With PBE, we obtain for a (010)-oriented PtNiSi2 surface (Pmc21) (slab thickness = 17.3 Å) a work function of 4.68 eV.
Calculations on Au substituting for Ag (3-fold site) in Ag2S (Cmcm) (1 in 16) with r2SCAN yield a calculated widest gap near the Fermi level of 1.235 eV and a calculated gap between filled and empty levels of 1.235 eV. Experimentally, undoped Ag2S (monoclinic, P21/c) has a band gap of 1.0 eV.
With PBEsol, we obtain for the (010) surface of β-AuSe (C2/m) (3.7 Å film) a calculated band gap of 0.00 eV. In the lab, bulk AuSe (β, C2/m) shows a band gap of 0.7 eV (bulk).
Calculations on selenium at the phosphorus position in Sc2PBr3 (P4/mmm) (1/4 substitution) with PBE yield a lattice constant a of 5.404 Å, a lattice constant c of 5.317 Å, a mean distance from the doped site to its 4 nearest neighbours of 2.848 Å and a change in volume per atom of 1.131 %.